r²SCAN ΔSCF on r²SCAN+rVV10 geometries gives a surface Hf atom (bonded to 5 F and O, and to N of the adsorbate; 0.1 Å below the adsorbate-free surface's top heavy atom) beside intact adsorbed SiMe3(NMe2) on surface-fluorinated (-111)-oriented monoclinic HfO2 (fluorine areal density 18.3 nm⁻²) (adsorbate coverage of 0.76 per nm²) (remark: its lab check passed, but had no case like this; the surface is metastable, as it has a lower form; a bond of the surface opens; less sure for a transition metal in a compound) a Hf 4f7/2 CLS relative to the substrate component of 1.17 eV, an initial-state term of ΔEB(Hf 4f7/2) relative to the substrate line of 0.71 eV and a relaxation contribution to the Hf 4f7/2 chemical shift with respect to the substrate peak of 0.46 eV.
LAK on r²SCAN geometries predicts that an In atom (bonded to 5 O at 2.09 to 2.24 Å) in a-InZnO (In:Zn = 1:2) (defect-free quenched configuration #1) (remark: such values missed their lab check, which had only other elements; a learned potential made the glass) has an indium-115 quadrupolar coupling C_Q of 217 MHz.
r²SCAN+rVV10 gives wurtzite-type AlN with scandium substituted on 41.7% of the cation sites ((0001) layer biaxially strained by +1%, one Al28Sc20N48 quasirandom cell, no configurational averaging) an Al effective coordination number of 4.0, a mean Al bond length of 1.917 Å, a Sc effective coordination number of 4.0, a mean Sc bond length of 2.086 Å, a N effective coordination number of 3.8 and a mean N bond length of 1.969 Å.
DFT-r2SCAN predicts that a Ga atom (with a share of the trapped electrons; neighbours O at 1.89, 1.89 and 1.99 Å; nearest metal Zn at 2.50 Å; 1.43 Å from the defect) at an O vacancy holding one H (charge -1; as H on metal; the missing O was bonded to 2 Ga and 1 Zn; nearest metals Zn at 1.4 Å, Ga at 1.4 Å, Ga at 2.0 Å, Zn at 3.4 Å and Zn at 3.7 Å) in InGaZnO4 quenched into the amorphous state at 3 K ps⁻¹ (remark: not checked against measurements; a learned potential made the glass; it may ionize in a larger cell; metals trap two of the electrons, and in HSE06 such forms are almost never as stable as charge +1; without the cell's charged background, about 0.2 eV higher per unit of positive charge; with the core hole its sign may differ) has an initial-state contribution to the Ga 1s binding energy shift from the average over Ga atoms in the defect-free film of -0.33 eV and an initial-state Ga 1s core-level shift (CLS) from the same atom's binding energy in the pristine structure of 0.04 eV.
DFT-r2SCAN gives a nearest-neighbor V_Si–C_Si pair in zincblende SiGe in F-43m, cubic (ordered-alloy cell, N↑ − N↓ equivalent to 1 μB with defect charge +1 and 0 μB with defect charge 0) (remark: the same atoms are lower as another defect; the spin is unsure; may be a broken-symmetry spin state; one charge would lose its carrier to a band; this method missed its lab check) a (+/0) charge transition level above the VBM of -0.05 eV and a (+/0) charge transition level below the CBM of 0.82 eV.
RPBE + defect scattering theory predicts that N_i in orthorhombic PtSi in Pnma, orthorhombic (remark: not checked against measurements; the crystal distorts easily, so it may depend on the cell; a host atom left its site as it relaxed) has an orientationally averaged specific residual resistivity (dilute limit) of 39.8 μΩ cm per at.%.
PBE0-D3(BJ)//ωB97X-D3(BJ) gives gaseous Fe(acac)2⁺ (sextet, cation of: bis(acetylacetonato)iron) a relative electronic energy of the quartet state (sextet = 0) of 0.31 eV.
DFT-PBEsol predicts that (La, Ge)-codoped ZrO2 in the antipolar Pbca structure (12.5% and 6.25% cation substitution, respectively, with compensating vacancies at 3.12% of O sites) (0 GPa, Zr26La4Ge2O62 quasirandom supercell, single configuration) (remark: not checked against measurements; the polar phase is strongly distorted; a more distorted form of the stress-free polar phase is lower; the antipolar phase is strongly distorted) has an E − E_Pca2_1 of -3.3 meV per formula unit.
a collision-limit estimate on CCSD(T)//PBE0-D3(BJ) gives the gas-phase reaction Ru(CO)4(NMe3) → Ru(CO)3(NMe3) + CO (remark: not checked against measurements) an upper-bound log10 k(p→∞) at 200 °C, with k in s⁻¹ of 7.2, an upper-bound log10 k(p→∞) at 300 °C, with k in s⁻¹ of 9.2 and an upper-bound log10 k(p→∞) at 400 °C, with k in s⁻¹ of 10.6.
harmonic transition-state theory on r²SCAN+rVV10//rev-vdW-DF2 predicts that the reaction Ir(Cp)* → Ir(cyclo[CCHCHCHCH])* + H* on Ir(111) (remark: the same calculation in rev-vdW-DF2 missed its lab check on barriers) has a lg(k_fwd/s⁻¹) at 200 °C of -2.0, a lg(k_fwd/s⁻¹) at 300 °C of 0.4, a lg(k_fwd/s⁻¹) at 400 °C of 2.2 and a log10 of the reverse reaction rate per site in s⁻¹ at unit coverages and 300 °C of 5.5.
r²SCAN+rVV10 gives the reaction Hf(NMe2)4 → Hf(NMe2)3* + NMe2* (Hf(NMe2)4 = tetrakis(dimethylamido)hafnium) at a full inhibitor layer of 3-hexyne (bound by hexyne + H* → C6H11*; 2.8 per nm²) on Cu2O(100) with 5.6 bridging OH per nm² (a model of copper's native oxide) (1.43 nm² cell) (remark: an unconfirmed saddle) a dTS(Hf–O), reacting atoms of 2.95 Å, a dTS(N–Cu), reacting atoms of 2.19 Å and a dTS(Hf–N), reacting atoms of 2.17 Å.
DFT-r2SCAN gives TiBe in Pm-3m (r2SCAN structure) a mean Fermi velocity vF of 3.64 ×10⁵ m/s.
DFT-r2SCAN predicts that the interface formed by two C54-structured TiSi2 (001) surfaces separated by a layer of chlorine (6.8 atoms/nm²) (stack given bottom-up, no twist between close-packed rows, shortest axis a, longest axis c) (remark: an idealized interface; a lower structure may exist) has a mean net Bader charge on interlayer Cl of -0.70 e, a shortest Cl–Si interatomic distance of 2.99 Å and a shortest Cl–Ti interatomic distance of 2.34 Å.
DFT-r2SCAN predicts that Ge_Al in monoclinic YAl3N4 in Cm, monoclinic (ordered alloy, Wyckoff position 2a, coordinated by 4 N at an average distance of 1.96 Å) (remark: this charge state isn't settled) has a QTAIM charge of the Ge atom with the defect in the +1 charge state of 1.93 e and a QTAIM charge of the Ge atom with the defect in the -1 charge state of 0.93 e.
transition-state theory on optB88-vdW//r²SCAN+rVV10 gives butylphosphonic acid adsorbed on bare tungsten(110) (supercell area of 1.13 nm²) (remark: not checked against measurements) an Arrhenius activation energy for molecular desorption (250 °C) of 1.80 eV, a log10 of the molecular desorption rate constant in s⁻¹ at 150 °C of -2.0, a log10 of the molecular desorption rate constant in s⁻¹ at 250 °C of 2.1, a log10 of the molecular desorption rate constant in s⁻¹ at 350 °C of 4.9 and a log10 of the molecular desorption rate constant in s⁻¹ at 450 °C of 6.9.
HISS predicts that interstitial Mo in wurtzite GaN in P63mc (net spin 0 μB at charge +4 and 1 μB at charge +3, in a metastable form at charge +3) (remark: a lower electronic state was found; an unsure charge correction; from an extrapolated curve; such barriers missed their lab check, and real ones can be far lower) has a classical thermal barrier for electron capture from the 1D configuration-coordinate model, starting charge state +4 of 0.78 eV.